DFT results

[r²SCAN] yttrium cobalt phosphide (YCo2P2) (I4/mmm): shear modulus = 110 GPa, Young's modulus = 268 GPa
[r²SCAN] TmRhBi (P-62m): shear modulus = 44.6 GPa, Young's modulus = 118 GPa
[r²SCAN] molybdenum cobalt boride (MoCoB) (P-62m): shear modulus = 165.1 GPa, Young's modulus = 418 GPa
[r²SCAN] Sc-Au compound Sc2Au (Pnma): shear modulus = 36 GPa, Young's modulus = 95 GPa
[r²SCAN] lanthanum palladium bismuth antimonide (LaPdBiSb) (P4/nmm): shear modulus = 29 GPa, Young's modulus = 76 GPa
[r²SCAN] europium gold germanide (EuAuGe) (R32): shear modulus = 38 GPa, Young's modulus = 96 GPa
[r²SCAN] InAlCm2O6 (P2_1/c): shear modulus = 81 GPa
[r²SCAN] Ti9Be8Si4Te3 (P-62m): shear modulus = 82 GPa, Young's modulus = 202 GPa